crystal & symmetry & case & theory & remark & static k value & lab value \\
\hline
AlGaSb2O8 & P2 & -0.5% biaxial strain in the (001) plane & r2SCAN & - & 11 & - \\
ferroelectric LiNbO3 & R3c & - & r2SCAN & - & 34 & static permittivity 28 (single crystal, along polar axis) \\
rhombohedral SnHfO3 & R3m & - & r2SCAN & - & 22 & - \\
rhombohedral ordered SnSe0.5S1.5 & R-3m & -2.4% biaxial strain in the (0001) plane & r2SCAN & doubtful & 13 & - \\
orthorhombic LaWN3 & Pmc21 & on the lattice of YWN3 & r2SCAN & - & 26 & - \\
orthorhombic ZnAlPO & Pca21 & - & r2SCAN & - & 12 & - \\
33R-SiC & - & +3% biaxial strain in the (0001) plane & PBEsol & - & 11 & unstrained SiC (4H, P63mc): static permittivity 9.7 (300 K) \\
orthorhombic Cu3TaS2Te2 & Cmm2 & - & r2SCAN & - & 8 & - \\
monoclinic KHClI & Pm & - & PBEsol & - & 5 & - \\
rhombohedral Sc6InGaN8 & R3m & - & PBEsol & doubtful & 50 & - \\
K2Li2ThO4 & C2/m & -2.25% biaxial strain in the (001) plane, other dimensions held & r2SCAN & - & 10 & - \\
CsAcF4 & P4/mmm & - & r2SCAN & - & 7 & - \\
tetragonal AgAlSnS4 & I-4 & +1.6% biaxial strain in the (001) plane, other dimensions held & PBEsol & - & 10 & - \\
SrCdS2O8 & R-3 & - & r2SCAN & - & 9 & - \\
cubic CsKSe & F-43m & - & PBEsol & - & 7 & - \\
cubic LiAg3HfSe4 & P-43m & - & LDA+U & - & 9 & - \\
Lu2C3N6 & R-3c & - & r2SCAN & - & 8 & - \\
RbAcS2 & P63/mmc & - & r²SCAN+D4 & - & 11 & - \\
monoclinic Y3LuO8 & Cm & - & PBEsol & - & 12 & - \\
rhombohedral MgCaO2 & R-3m & -2.4% biaxial strain in the (0001) plane, other dimensions held & PBEsol & - & 12 & - \\
cubic Rb2AgAlCl6 & Fm-3m & - & r2SCAN & - & 9 & - \\
wurtzite ZnS & P63mc & - & SG4 & - & 9 & ZnS (zincblende, F-43m): static permittivity 8.1 \\
delafossite CuGaO2 & R-3m & -0.8% uniaxial strain along [0001] & LDA & - & 10 & - \\
rhombohedral InGa2AlO6 & R-3 & +1.5% biaxial strain in the (0001) plane & r²SCAN+D3(BJ)-ATM & - & 14 & - \\